Computed values

In-Ga-Zn oxide (amorphous, 1:1:2 metal atomic ratio), Ga atom (bonded to 5 O at 1.83 to 2.25 Å), defect-free, melt-quenched sample 3 / LAK on r2SCAN geometries (remark: such values missed their lab check; a learned potential made the glass) / ⁷¹Ga quadrupole coupling constant (C_Q) 26.7 MHz
gaseous In(CF3), name: (trifluoromethyl)indium / ωB97M-V//ωB97X-D3(BJ) (remark: not checked against measurements) / ionization energy without geometry relaxation 8.76 eV / adiabatic ionization energy 8.11 eV / vertical EA 0.68 eV / adiabatic electron affinity (AEA) 0.76 eV / vertical photodetachment energy of the anion 0.81 eV
a-InGaZnO$_{4}$ (cooling rate 3 K/ps), In atom (bonded to 4 O and 1 H; to 5 O without the defect; 1.91 Å from the defect) at an O vacancy holding two H (charge 0; as two H on metals; the missing O was bonded to 2 In, 1 Ga and 1 Zn; nearest metals Ga at 1.7 Å, Zn at 2.0 Å, In at 2.2 Å, In at 2.6 Å and Zn at 3.3 Å) / DFT-r2SCAN (remark: not checked against measurements; a learned potential made the glass; with the core hole its sign may differ) / In 1s binding energy shift in the initial-state approximation, relative to the In mean in the pristine film 0.57 eV / initial-state chemical shift of the In 1s XPS binding energy from the same atom's defect-free value 0.53 eV
H-terminated Si$_{0.5}$Ge$_{0.5}$(100)-(2×1) (one H per dimer atom) after addition of 0.8 HF per nm², recoil ejection of H from the surface, hydrogen at the very top of the slab, attached through 1 H–Ge bond, recoiling perpendicularly outward, 0 K, 1.22 nm² cell / DFT-r2SCAN (remark: Bader's method divides the host's own bonds unreliably) / average Bader charge on the bonded Ge neighbours prior to recoil 0.24 e
gaseous Ru(O2CH)3⁻, singlet, anion of: tris(formato)ruthenium / ωB97X-D3(BJ) / zero point energy (ZPE) 1.963 eV
beta-trisilicon tetranitride, $\mathrm{Cd_{Si}}$, net spin moment: 1 μB for charge +1, 2 μB for charge 0 / DFT-HSE06 (remark: the spin is unsure) / trap level E$_{t}$ − E$_{v}$ (0/+1) 0.19 eV / trap depth E$_{c}$ − E$_{t}$ (0/+1) 5.58 eV
Pca2_1 Hf$_{0.5}$Zr$_{0.5}$O$_{2}$:(Gd,Sc) with 6.25% Gd and 6.25% Sc on the cation sublattice and 3.12% charge-compensating V_O on the O sublattice, unstressed, one Hf$_{14}$Zr$_{14}$Gd$_{2}$Sc$_{2}$O$_{62}$ special quasi-random structure, single-domain, long axis labelled 1, positive 3 along the polarization relative to the fluorite parent phase / DFT-PBEsol (remark: not checked against measurements; the polar phase is strongly distorted; functionals disagree widely) / piezoelectric strain coefficient d$_{33}$ 0.0 pm/V / d$_{33,f}$ with in-plane substrate clamping, along c 0.45 pm/V
amorphous In-Ga oxide (In:Ga = 2:1), H atom (of a hydroxyl; nearest O at 1.005 and 1.66 Å; its O has Ga at 1.98 Å (which has 5 O), Ga at 2.10 Å (5 O), In at 2.14 Å (6 O)) at interstitial H (charge +1; as a hydroxyl; nearest metals Ga at 2.5 Å, Ga at 2.6 Å, In at 2.7 Å, In at 2.8 Å and In at 2.9 Å) / HSE06 on r2SCAN geometries (remark: such values missed their lab check, which had only other elements; a learned potential made the glass) / C_Q (e²qQ/h) of ²H 0.180 MHz / asymmetry η$_{Q}$ of the quadrupole coupling tensor 0.03
a 4-layer stack of MoSe2 in AbA BcB CaC AcA stacking, sites lettered from the bottom, anions in capitals / r2SCAN+rVV10 / van der Waals gap between the facing atomic planes of layers 1 and 2 from the bottom 3.251 Å / van der Waals gap between the facing atomic planes of layers 2 and 3 from the bottom 3.245 Å / van der Waals gap between the facing atomic planes of layers 3 and 4 from the bottom 3.254 Å
the gas-phase ion-pair formation e⁻ + NMe2Pr → CH2NMe2⁺ + C2H5⁻ + e⁻, parent molecule: N,N-dimethylpropylamine / CCSD(T)//ωB97X-D3(BJ) (remark: not checked against measurements) / thermodynamic threshold energy at 0 K 9.08 eV
baddeleyite-type hafnium(IV) oxide, ($\mathrm{C_{O}}$ + $\mathrm{Sn_{Hf}}$) complex, charge +4, at a 3-fold site of O, C1 symmetry, local vibrational mode: the highest of 3, mainly a stretch of O-C / DFT-r2SCAN / KE(defect C)/KE(mode) 0.72 / modal KE fraction (O neighbour, 1.27 Å from defect C) 0.21 / mode kinetic energy fraction on O at 1.30 Å from the defect C atom (higher value of 2 such neighbors) 0.04 / fractional contribution to the mode's kinetic energy from the smaller contributor of 2 oxygen atoms 1.30 Å from the defect's carbon 0.02
CH$_{2}$SiH$_{3}$⁺ (rearranged structure) + SiH$_{3}$⁻ ion-pair channel of electron collisions with CH$_{2}$(SiH$_{3}$)$_{2}$ in the gas phase, parent molecule: 1,3-disilapropane / CCSD(T)//ωB97X-D3(BJ) (remark: not checked against measurements) / thermodynamic threshold energy at 0 K 9.33 eV
the reaction CCN* → C2* + N* on Rh(111) / rev-vdW-DF2 / length of the breaking C-N bond in the transition state 1.82 Å / absolute value of the transition-state imaginary frequency, frozen slab 496 cm-1 / net Bader charge of the adsorbate at the transition state -1.11 e / zero-point energy contribution to the forward activation barrier -0.10 eV
Li2AuIn (F-43m) / DFT-r2SCAN (remark: not checked against measurements) / In p-state weight in the summed PDOS at E$_{F}$ 65 %
hafnium(III) nitride (HfN) (#225), Hf vacancy migration, diffusion of a constituent element / DFT-r2SCAN (remark: not checked against measurements; activation energies built on it missed their lab check) / barrier to long-range 3D migration 4.74 eV
amorphous In-Ga-Zn oxide (In:Ga:Zn = 3:1:1), O atom (bonded to 3 In; 1.87 Å from the defect) at interstitial H (charge +1; as a hydroxyl; nearest metals In at 2.5 Å, Ga at 2.6 Å, In at 2.7 Å, In at 2.7 Å and In at 2.8 Å) / LAK on r2SCAN geometries (remark: such values missed their lab check; a learned potential made the glass) / nuclear quadrupole coupling constant C_Q of ¹⁷O 4.59 MHz
F adatom on a bare TiN(100) slab, areal density of adsorbates: 0.86 nm⁻² / rev-vdW-DF2 (remark: the same calculation in r2SCAN+rVV10 missed its lab check) / ΔE$_{ads}$ (negative means binding) -5.53 eV / adsorption energy relative to ½ F$_{2}$ -4.35 eV
bare Ir(111) slab, C atom (bonded to 3 C and Pt) of intact adsorbed Pt(MeCp)Me3, adsorbed at an areal density of 0.98/nm² / r2SCAN ΔSCF on r2SCAN+rVV10 geometries (remark: its lab check passed, but had no case like this) / C 1s XPS peak position on a Fermi-referenced binding-energy scale calibrated with one measured line 284.53 eV
Zr$_{2}$Ag (#139) / RPBE + Boltzmann transport with electron-phonon scattering (remark: the same calculation in r2SCAN missed its lab check) / ρ$_{ph}$ along the a axis at 295 K 29.4 uOhm cm / ρ$_{c}$(295 K), phonon-limited 20.0 uOhm cm / 295 K lattice-scattering resistivity ρ$_{ph}$ (harmonic mean over the three principal axes) 25.4 uOhm cm / electron mean free path at 295 K, ρλ/ρ$_{ph}$ 6.32 nm
pentatitanium trisilicide (Ti$_{5}$Si$_{3}$) (#193), Ru diffusion by exchange with a vacancy, substituting for Ti, as a complex with a vacant Ti site / RPBE on r2SCAN geometries (remark: the same calculation in r2SCAN missed its lab check) / extrinsic diffusion activation energy (fixed vacancy concentration) 2.67 eV
EtOH adsorbed on Mo(110), with half a layer of O in threefold hollows (2×1), non-dissociative adsorption, θ = 0.89 nm⁻² / vdW-DF2 / minimum O-Mo distance between adsorbate O and surface Mo 2.51 Å
amorphous Si$_{36}$F$_{8}$O$_{68}$ representing fluorosilicate glass (SiOF) with 7 at.% F, one HF molecule, bottleneck of one cell, ring = 8 Si + 8 O, d(bottleneck center–nearest atom) = 2.23 Å in the unperturbed host, guest–host d$_{min}$ = 1.76 Å for H···O / rev-vdW-DF2 on r2SCAN+rVV10 geometries (remark: not checked against measurements; the glass is a bond-switching model) / permeation barrier (highest point on the lowest-barrier path through the glass, relative to the free gas) -0.01 eV / overall diffusion barrier along the optimal minimum-energy path (MEP) through the glass, referenced to the lowest-energy site 0.36 eV
clean AlN(0001) with N adatoms, reaction 2 N (adatoms) → N2(g) (desorption of a group V dimer) at two adatoms in neighbouring hollows (bare N and bare N), not counting the cost of moving one adatom there from the 2×2 pattern, 1.00 nm² cell / r2SCAN+rVV10 (remark: not checked against measurements; its electronic state is in doubt; the products lie above the transition state; the saddle covers only part of the step) / energy barrier 3.25 eV
reaction Ni(dmap)2* → Ni(CH3N(CH3)CHCH(CH3)O)(dmap)* + H* on Ni/Si-terminated NiSi(111) precovered with 2.6 Si per nm², 1.54 nm² cell, dmap: 1-dimethylamino-2-propoxide / harmonic transition-state theory on rev-vdW-DF2 (remark: this method missed its lab check on clean surfaces' barriers; may be too fast, as any rise to the separated fragments isn't counted) / 200 °C forward rate constant, log10(k/s⁻¹) -8.3 / 300 °C forward rate constant, log10(k/s⁻¹) -4.7 / 400 °C forward rate constant, log10(k/s⁻¹) -2.1 / log10 of the probability of reaction per surface impingement from the gas at 300 °C -7.4
SH on clean Cu(111), non-dissociative adsorption, θ = 1.14 nm⁻² / r2SCAN+rVV10 / Bader net charge on the adsorbed molecule or its fragments -0.37 e / work function change upon adsorption -0.10 eV / modulus of the adsorbate's Hirshfeld-projected spin magnetic moment 0.00 Bohr magnetons
short-circuited W(110)/Hf$_{0.5}$Zr$_{0.5}$O$_{2}$(001)/W(110) capacitor with a polar Pca2_1 film, 8 cation planes thick, ordered alloy, bcc W strained to fit the film, abrupt single-domain model, polarization counted from cubic fluorite, with 1/2 O added and 1/2 H added for each outermost cation at its top interface, polarized away from the top interface / HSE06 band edges on the r2SCAN+rVV10 line-up (remark: this method missed its lab check) / electron Schottky barrier height with polarization pointing away from the interface 2.11 eV / E$_{C}$ − E$_{F}$ at the interface that the polarisation points towards 2.31 eV / Φ$_{p}$ (P pointing away from the interface) 3.66 eV / E$_{F}$ − E$_{V}$ at the interface that the polarisation points towards 3.45 eV
SiO2 on the polar faces of GaN, Si atom (bonded to 4 O at 1.57 to 1.82 Å; 2.8 Å from the defect's centre; 4.0 Å into the amorphous SiO2 from the interface at the Ga face (0001) of GaN) at an O vacancy (charge +2; 3.6 Å into the amorphous SiO2 from the interface at the Ga face (0001) of GaN) in a stack / HSE06 ΔSCF (remark: atoms' shifts narrowly missed their lab check; one small model of the interface; atoms move off their sites; the frozen core made Si's shifts 12% too large in test molecules) / Si 2p core-level shift relative to the same atom in the defect-free structure 2.00 eV
cubic diamond (carbon), ($\mathrm{Al_{C}}$ + $\mathrm{B_{C}}$) complex, most favourable atomic arrangement for each defect charge / DD-r2SCAN / P$_{min}$ (q = 0), lowest principal value of the elastic dipole tensor P$_{ij}$ (P > 0 for expansion) 19.1 eV / second-largest principal component of the elastic dipole tensor for charge state 0 (positive if the defect expands the lattice) 37.7 eV / largest principal value of the elastic dipole tensor in charge state 0 (positive for lattice expansion) 37.7 eV
the gas-phase dissociative ionization e⁻ + SiCpMe → SiMe⁺ + Cp + 2 e⁻ / r2SCAN-D4//ωB97X-D3(BJ) (remark: not checked against measurements) / thermodynamic threshold energy at 0 K 10.09 eV
W(110) (clean surface), reaction Ta(NMe2)5 → Ta(NMe2)4* + NMe2* (Ta(NMe2)5 = pentakis(dimethylamido)tantalum) at a full inhibitor layer of aniline (bound by aniline → C6H6N* + ½ H2; 2.0 per nm²), less one molecule per cell,, lateral cell area 1.48 nm², under 10 Pa of gas / transition-state theory on rev-vdW-DF2//r2SCAN+rVV10 (remark: not checked against measurements; a lower path may exist; with estimated vibrations) / Arrhenius activation energy at 250 °C, relative to the adsorbed state 0.75 eV / log10 of the rate constant from the adsorbed state in s⁻¹ at 250 °C 2.3 / log10 of the site-normalized forward reaction rate in s⁻¹ at 250 °C, treating the reaction as irreversible -4.4
La/Na-substituted SrTiO$_{3}$ in the perovskite structure (1 Sr-site La and 1 Sr-site Na per 4 f.u.), minimum-energy configuration among those examined, symmetry P1, at zero applied stress / r2SCAN+rVV10 (remark: not checked against measurements; its symmetry isn't settled) / Na effective coordination number 10.1 / largest Na displacement magnitude u$_{max}$ from ideal positions 0.05 Å / average bond length d$_{av}$ of La 2.633 Å / shortest La bond length 2.521 Å / La effective coordination number 10.5 / largest La displacement magnitude u$_{max}$ from ideal positions 0.03 Å
amorphous In-Ga-Zn oxide (In:Ga:Zn = 1:2:1), O atom (bonded to 2 In and 2 Ga; 3.67 Å from the defect) at an O vacancy (charge 0; the missing O was bonded to 1 In, 1 Ga and 1 Zn; nearest metals Ga at 1.6 Å, Zn at 1.8 Å, In at 2.0 Å, Zn at 3.4 Å and Ga at 3.5 Å) / HSE06 on r2SCAN geometries (remark: such values missed their lab check; a learned potential made the glass) / nuclear quadrupole coupling constant C_Q of ¹⁷O 3.50 MHz